Relaxed structures from a DFT study of the aqueous cleavage of the Si-O bond of SiF3-OAl(OH)3⁻ (a cluster model of a silicate of Al) by OH⁻; 3 further explicit waters

They can include metastable forms and fragments. Learned potentials proposed many of the starting structures.

The reactants' complex (1 Al, 3 F, 10 H, 8 O and 1 Si atoms, charge -2, singlet), relaxed in B3LYP-D4 in a continuum of water:
23
pbc="F F F"
O 1.274 0.372 0.962
Al 1.841 -0.021 -0.644
O 3.199 0.983 -1.129
O 2.157 -1.761 -0.725
O 0.586 0.376 -1.846
Si -0.899 0.646 -2.222
F -1.21 2.176 -2.563
F -1.974 0.243 -1.115
F -1.358 -0.148 -3.532
O -2.391 0.98 2.11
O -0.405 -2.748 -0.082
O -0.419 2.547 0.867
O -0.811 -1.037 1.905
H 0.538 -0.189 1.347
H 4.01 0.914 -0.608
H 2.505 -2.107 -1.559
H -3.17 0.777 1.572
H -0.586 -2.125 0.688
H 0.5 -2.494 -0.37
H -1.197 2.099 1.27
H 0.262 1.829 0.865
H -1.79 0.143 2.044
H -0.663 -1.454 2.765

The products' complex (1 Al, 3 F, 10 H, 8 O and 1 Si atoms, charge -2, singlet), relaxed in B3LYP-D4 in a continuum of water:
23
pbc="F F F"
O 0.092 -0.143 -2.326
Al 1.576 -0.736 -1.54
O 1.387 -2.34 -0.833
O 1.894 0.482 -0.288
O 2.861 -0.822 -2.746
Si -1.818 1.59 0.508
F -0.353 2.202 -0.154
F -3.294 1.074 1.204
F -2.586 2.927 -0.069
O -1.773 0.227 -0.433
O -1.102 1.664 2.028
O -0.804 -1.98 1.104
O 1.046 -0.185 2.214
H 3.614 -1.396 -2.552
H 0.667 -2.389 -0.176
H 1.241 1.204 -0.283
H 0.354 0.508 2.273
H -1.708 1.412 2.74
H -1.065 0.162 -1.132
H -1.249 -1.304 0.549
H -0.144 -1.447 1.606
H -0.288 -0.699 -3.019
H 1.453 -0.011 1.324

An intermediate (1 Al, 3 F, 10 H, 8 O and 1 Si atoms, charge -2, singlet), relaxed in B3LYP-D4 in a continuum of water:
23
pbc="F F F"
O 0.211 1.344 1.407
Al -1.061 0.299 0.742
O -2.57 1.197 0.49
O -1.23 -1.064 1.862
O -0.649 -0.382 -0.803
Si 0.522 -0.464 -1.915
F 0.131 -1.182 -3.347
F 1.067 -2.052 -1.377
F 0.126 1.06 -2.646
O 2.424 -0.214 1.925
O 0.977 -2.591 1.31
O 2.071 0.128 -1.678
O -2.079 2.541 -1.867
H 0.406 2.157 0.92
H -2.889 1.741 1.223
H -1.357 -0.862 2.799
H 1.673 0.404 1.74
H 2.032 -1.096 1.745
H 0.152 -2.111 1.576
H 2.66 -0.52 -1.267
H 1.01 -2.469 0.338
H -2.321 2.114 -1.01
H -1.305 2.024 -2.166

An intermediate (1 Al, 3 F, 10 H, 8 O and 1 Si atoms, charge -2, singlet), relaxed in B3LYP-D4 in a continuum of water:
23
pbc="F F F"
O 1.419 1.068 -1.236
Al 0.98 -0.635 -1.198
O -0.128 -1.157 -2.466
O 2.388 -1.683 -1.229
O 0.046 -0.858 0.339
Si -0.83 0.283 1.597
F -1.525 1.201 2.861
F 0.728 0.575 2.277
F -0.947 -1.143 2.555
O -2.387 -0.056 0.865
O -0.596 1.638 0.536
O -2.648 -0.212 -1.843
O 3.079 1.214 0.988
H 0.746 1.538 -0.693
H -1.769 -0.548 -2.136
H 3.114 -1.452 -0.633
H -1.394 1.826 0.024
H -0.003 -1.768 0.665
H -2.844 -0.786 1.302
H 2.325 0.976 1.565
H 0.162 -1.071 -3.384
H -2.564 -0.162 -0.858
H 2.648 1.213 0.101

An intermediate (1 Al, 3 F, 10 H, 8 O and 1 Si atoms, charge -2, singlet), relaxed in B3LYP-D4 in a continuum of water:
23
pbc="F F F"
O 1.062 -1.866 -2.333
Al 1.08 -0.543 -1.18
O 2.651 -0.208 -0.451
O 0.529 0.944 -1.947
O -0.105 -1.138 0.044
Si -0.947 -0.441 1.607
F -1.67 0.026 3.088
F 0.531 -0.703 2.421
F -1.387 -2.085 1.899
O -2.437 -0.191 0.706
O -0.405 1.155 1.19
O -2.245 0.884 -1.802
O 2.148 2.049 1.071
H -1.024 1.628 0.619
H 3.055 -0.909 0.078
H 1.678 -1.822 -3.076
H 1.198 1.789 1.177
H -0.351 -2.07 -0.052
H -3.01 -0.969 0.732
H 2.493 1.296 0.537
H -2.352 0.467 -0.911
H -1.266 0.938 -1.911
H 0.776 1.768 -1.505

An intermediate (1 Al, 3 F, 10 H, 8 O and 1 Si atoms, charge -2, singlet), relaxed in B3LYP-D4 in a continuum of water:
23
pbc="F F F"
O -1.362 1.609 2.509
Al -0.916 0.456 1.141
O -1.436 1.555 -0.226
O -2.029 -0.897 1.558
O -0.327 -0.78 -0.353
Si 0.738 -0.656 -1.774
F -0.361 -1.671 -2.609
F 1.601 -0.44 -3.217
F 1.65 -2.045 -1.332
O -0.392 0.816 -2.362
O 0.834 0.424 1.621
O 2.091 -1.995 1.451
O 1.775 0.448 -0.973
H -2.293 1.87 2.524
H -1.609 2.478 0.002
H -2.554 -0.723 2.35
H 1.641 -1.123 1.597
H 1.063 1.029 2.337
H -0.857 1.231 -1.513
H 0.136 1.522 -2.765
H -0.96 -1.506 -0.437
H 1.992 -2.128 0.489
H 1.576 0.526 -0.016

An intermediate (1 Al, 3 F, 10 H, 8 O and 1 Si atoms, charge -2, singlet), relaxed in B3LYP-D4 in a continuum of water:
23
pbc="F F F"
O 1.102 0.641 0.692
Al 0.666 -1.017 0.103
O -1.083 -1.33 -0.245
O 0.564 -1.77 1.795
O 0.659 -0.261 -1.827
Si -0.195 1.107 -2.572
F 0.871 2.166 -1.882
F 0.283 0.562 -4.054
F -0.957 2.414 -3.342
O -1.599 0.704 -1.815
O 1.974 -2.062 -0.553
O -1.013 1.8 1.844
O -1.533 -0.699 3.09
H 1.316 1.256 -0.025
H -1.616 -1.498 0.544
H 1.367 -1.672 2.324
H -1.479 0.217 2.742
H 2.306 -2.698 0.094
H -1.519 -0.089 -1.205
H -0.199 1.394 1.419
H 1.5 -0.485 -2.25
H -0.67 2.458 2.466
H -0.748 -1.138 2.657

An intermediate (1 Al, 3 F, 10 H, 8 O and 1 Si atoms, charge -2, singlet), relaxed in B3LYP-D4 in a continuum of water:
23
pbc="F F F"
O 0.817 0.78 3.332
Al 0.401 0.528 1.637
O 0.076 -1.182 1.223
O -0.985 1.548 1.324
O 1.803 0.909 0.623
Si 2.643 0.282 -0.592
F 3.559 -1.051 -0.336
F 2.468 0.799 -2.137
F 3.999 1.267 -0.42
O 1.26 -0.951 -1.043
O -2.608 -1.673 0.586
O -2.432 0.527 -0.753
O -0.666 0.014 -2.486
H 1.675 0.445 3.626
H -0.867 -1.424 1.091
H -1.558 1.263 0.568
H 0.535 -0.557 -1.643
H -2.619 -0.797 0.053
H -3.186 -1.515 1.346
H -3.254 0.885 -1.117
H 0.765 -1.209 -0.184
H -0.403 0.852 -2.896
H -1.423 0.259 -1.803

The reactants' complex (1 Al, 3 F, 10 H, 8 O and 1 Si atoms, charge -2, singlet), relaxed in B3LYP-D4 in a continuum of water:
23
pbc="F F F"
O -0.005 0.175 -2.904
Al -0.156 0.044 -1.106
O -1.795 0.319 -0.356
O 1.307 -0.21 -0.048
O 0.181 1.973 -0.931
Si 1.474 2.79 -0.667
F 2.777 2.34 -1.494
F 1.989 2.853 0.852
F 1.323 4.345 -1.051
O -1.938 -0.932 2.028
O 0.565 0.333 2.517
O -0.661 -3.206 0.999
O -0.425 -1.816 -1.197
H -1.941 -0.452 1.153
H -1.959 1.257 -0.194
H 1.548 -1.143 0.023
H -1.529 -1.797 1.799
H -0.327 -0.075 2.499
H 0.887 0.184 1.588
H -0.545 -2.683 0.135
H 0.233 -3.306 1.356
H 0.128 1.086 -3.199
H -1.132 -2.079 -1.802
